[HSE06] ordered Mg1.5Zn0.5Si (Pn-3m, #224): electronic DOS in a window of about ±0.4 eV centered on the Fermi energy = 0.105 states/eV per atom, Hill-averaged shear modulus GH = 42.85 GPa, VRH Young's modulus = 104.0 GPa, maximum zone-centre vibrational frequency of the computational cell = 341.4 cm^-1, excess enthalpy over a mechanical mixture of Fm-3m Mg2Si and Fm-3m Zn2Si = 17.41 meV/atom, isotropic Poisson ratio (VRH) = 0.213
[PET-OMAD-S (machine-learned potential)] Bi1 Hf2 Ir2 Sb1 (P-4m2, #115) (remark: without LO-TO splitting): maximum zone-center phonon frequency (no LO-TO splitting) = 183 cm^-1
[N12] Na1 S1 Tl1 (P3m1, #156): elastic stiffness constant C13 = 5.68 GPa, elastic stiffness constant C33 = 17.97 GPa, elastic stiffness constant C44 = 4.27 GPa, isotropic Poisson ratio (VRH) = 0.266, polycrystalline P-wave velocity = 2.013 km/s, polycrystalline transverse sound velocity = 1.136 km/s
[PBEsol] Al1 Mo1 Sb1 (I4mm, #107): E_form = -0.2 eV/atom
[HSE06] Ca1 Cu1 P2 Pd1 (I-4m2, #119): atomic volume = 16 Å^3/atom
[PBEsol] In2 Mg1 S4 (P-42m, #111): static relative permittivity = 9
[PBEsol] CsGeAs (P3m1): E_form = -0.3 eV/atom
[HSE06] C1 Ga1 Ti3 (Cmcm, #63), -2.4% uniaxial strain along [001]: electronic DOS in a window of about ±0.2 eV centered on the Fermi energy = 0.453 states/eV per atom, strain-induced change in total energy = 8.463 meV/atom, uniaxial tensile stress (negative in compression) = -8.216 GPa
[PBEsol] Cd3Hg3Se5Te (P3m1) (remark: without LO-TO splitting): maximum zone-center phonon frequency (no LO-TO splitting) = 187 cm^-1
[DD-r2SCANH+SOC] Br2 I4 Rb2 Th1 (C2/m, #12): calculated electronic band gap = 5.3 eV
[PBEsol] Ag1 Ga2 Ta1 (P4/mmm, #123): atomic volume = 16 Å^3/atom
[PBEsol] N3 O1 S2 Y6 (C2/m, #12): atomic volume = 16 Å^3/atom